Calculated properties

## intermetallic Ti3Nb2Ru2 in R-3m, #166, (11-20) slab
r²SCAN results
surface formation energy: 2.37 J m-2

## Cd2SiAs2Br2 in I-42d, #122, (102) slab
r2SCAN+rVV10 results
surface formation energy: 0.51 J m-2

## intermetallic La2Pa in I4/mmm, #139, (001) slab
r2SCAN+rVV10 results
surface formation energy: 0.79 J m-2

## Sc4B2N3 in P-3m1, (10-13) surface
r²SCAN results
surface formation energy: 1.66 J m-2

## hafnium zirconium oxide HfZrO4 in P-4m2, #115, (102) slab
r2SCAN+rVV10 results
surface formation energy: 1.57 J m-2

## intermetallic Y3Ni13Ru2 in Cmmm, #65, (100) slab
r²SCAN results
surface formation energy: 2.13 J m-2

## RbAgZrTe2S in P21/m, #11, (10-1) slab
r²SCAN results
surface formation energy: 0.23 J m-2

## scandium titanium tungsten nitride Sc2Ti6WN9 in P1, #1, (101) slab
r²SCAN results
surface formation energy: 1.43 J m-2

## YHfPd6 in R-3m, (01-12) surface
r²SCAN results
surface formation energy: 1.70 J m-2

## intermetallic Pt8Zn in P-3m1, #164, (10-11) slab
r²SCAN results
surface formation energy: 1.74 J m-2

## Cs2TiTe3 in Cmcm, (201) surface
r2SCAN+rVV10 results
surface formation energy: 0.23 J m-2

## yttrium aluminum oxide Y3AlO6 in Pnma, #62, (111) slab
r²SCAN results
remark: perhaps lowered by a distortion
surface formation energy: 1.36 J m-2

## tetragonal TlInTe2, (321) slab
r²SCAN results
surface formation energy: 0.24 J m-2

## NaCeZr2N4 in R-3m, (01-18) surface
GGA-PBEsol results
surface formation energy: 1.02 J m-2

## Li12Ge2S5 in R-3m, #166, (01-18) slab
r²SCAN results
remark: may be polar
surface formation energy: 0.53 J m-2

## GdCuHg7Zn7Se8S8 in Cm, #8, (001) slab
r²SCAN results
surface formation energy: 0.35 J m-2

## cadmium zinc oxide CdZnO2 in P3m1, #156, (11-20) slab
r²SCAN results
surface formation energy: 0.80 J m-2

## Cu2SiTe3 in Cc, #9, (110) slab
r²SCAN results
surface formation energy: 0.38 J m-2

## cesium platinum germanide Cs2PtGe2 in P-1, #2, (110) slab
r2SCAN+rVV10 results
remark: perhaps lowered by a distortion
surface formation energy: 0.38 J m-2

## AcAsS in P4mm, (100) surface
r²SCAN results
surface formation energy: 0.66 J m-2

## Ba4Be4Ge19 in I-43m, (211) surface
r²SCAN results
surface formation energy: 0.94 J m-2

## lanthanum rhenium beryllium boride LaReBeB3 in Pbam, #55, (211) slab
r²SCAN results
surface formation energy: 1.86 J m-2

## niobium oxide Nb6O in Fddd, #70, (111) slab
GGA-PBEsol results
surface formation energy: 2.43 J m-2

## yttrium palladium boride Y2Pd6B in R-3m, #166, (01-12) slab
r²SCAN results
surface formation energy: 1.56 J m-2

## iron zinc carbide Fe3ZnC in R-3m, #166, (02-21) slab
r²SCAN results
surface formation energy: 2.40 J m-2

## vanadium gold carbide V4Au2C3 in C2/m, #12, (001) slab
r²SCAN results
surface formation energy: 0.80 J m-2

## Na2AgAs in Cmme, (001) surface
r2SCAN+rVV10 results
surface formation energy: 0.29 J m-2

## Cu2TaNiTe4 in Fmm2, (001) surface
r2SCAN+rVV10 results
surface formation energy: 0.48 J m-2

## hafnium bismuth selenide Hf3BiSe in P4/nmm, #129, (001) slab
rev-vdW-DF2 results
surface formation energy: 0.22 J m-2

## AgMnS2 in I-42d, (110) surface
r²SCAN results
surface formation energy: 0.51 J m-2

## PbB2O4 in Pccn, #56, (110) slab
r²SCAN results
surface formation energy: 0.14 J m-2

## barium copper silicide BaCuSi in P63/mmc, #194, (20-23) slab
r2SCAN+rVV10 results
surface formation energy: 0.88 J m-2